First-principles data

Calculations on intermetallic HfMn₃CuZn [R3m] with RPA@r2SCAN yield a ΔEf of 0.0 eV/atom.
Calculations on scandium indium aluminum nitride (Sc₂InAl₂N₅) [R3̄m] with DFT-r2SCAN yield a ΔEf of -1.3 eV/atom.
With DFT (LDA), we obtain for strontium cadmium oxide (SrCdO₂) [P3₁21] a ΔEf of -2.1 eV/atom.
With TM, we obtain for cobalt gallium germanide (Co₂GaGe) [Fm3̄m] a ΔEf of -0.3 eV/atom.
Calculations on Ca2ZnGa3Al4 [P-4m2] with PET-OMAD-S (machine-learned potential) yield a ΔEf of -0.3 eV/atom.
Calculations on intermetallic ZnCuGaAl [Cmme] with r2SCAN+SOC yield a ΔEf of 0.0 eV/atom.
Calculations on strontium silver palladium germanide (SrAgPdGe₂) [I4̄m2] with DFT-r2SCAN yield a ΔEf of -0.5 eV/atom.
Calculations on ordered Cd₀.₇₅Zn₀.₂₅Te [Pmm2] with MACE-MPA-0 (machine-learned potential) yield a ΔEf of -0.5 eV/atom.
With DFT (LDA), we obtain for ZnTiIrGa [F-43m] a ΔEf of -0.5 eV/atom.
Calculations on intermetallic Ta₂VCo₂Mo [C2/m] with PET-OMat-S (machine-learned potential) yield a ΔEf of -0.2 eV/atom.
Calculations on magnesium palladium copper germanide (MgPdCuGe) [F4̄3m] with DFT (LDA) yield a ΔEf of -0.3 eV/atom.
With DFT-r2SCAN, we obtain for nickel tin fluoride (NiSnF₆) [R3̄] a ΔEf of -2.6 eV/atom.
With SCAN, we obtain for ordered Sn₀.₁Si₀.₇Ge₀.₂ [Cm] (remark: doubtful: it includes the strain energy of another functional's geometry) a ΔEf of 0.1 eV/atom.
Calculations on intermetallic VW₄ [R3̄m] with PET-OMAD-S (machine-learned potential) yield a ΔEf of -0.1 eV/atom.
Calculations on intermetallic Ti₆PdSn₂ [P6̄2m] with MACE-MPA-0 (machine-learned potential) yield a ΔEf of -0.3 eV/atom.
Calculations on Co2AlGe2 [P-3m1] with DFT-PBEsol yield a ΔEf of -0.4 eV/atom.
With DFT-PBEsol, we obtain for scandium indium nitride (Sc₄In₃N₇) [R3m] a ΔEf of -1.1 eV/atom.
Calculations on lanthanum gold zinc antimonide (LaAuZnSb₂) [P3m1] with SCAN+rVV10 yield a ΔEf of -0.7 eV/atom.
Calculations on Si₃H₁₂GaN [R3m] with vdW-DF2 yield a ΔEf of -0.1 eV/atom.
Calculations on intermetallic Sc₃Cu₂Zn₃ [P6̄2m] with TM (remark: doubtful: it includes the strain energy of another functional's geometry) yield a ΔEf of -0.2 eV/atom.
Calculations on gadolinium scandium oxide (GdScO₂) [R3̄m] with DFT-PBEsol yield a ΔEf of -2.9 eV/atom.
With DFT-PBEsol, we obtain for La₂AsS [P4/mmm] a ΔEf of -1.9 eV/atom.
Calculations on Hf₃ZrCN₃ [P4/mmm] with DFT-PBEsol yield a ΔEf of -1.7 eV/atom.
With DFT-r2SCAN, we obtain for chromium gallium sulfide (CrGa₂S₄) [P3̄m1] (remark: doubtful: it includes the strain energy of another functional's geometry) a ΔEf of -0.8 eV/atom.